Calculated properties

crystal, space group, system, functional, average DOS within approximately ±0.4 eV of the Fermi level [states/eV per atom], E_strained − E_unstrained [meV per atom], mean in-plane normal stress in the tension-positive convention [GPa]
Lu2InSn3O6, "C2/m, #12", "(010)-plane biaxial strain: -3%, cell clamped out of plane", GGA-PBEsol, 0.130, 27.98, -9.969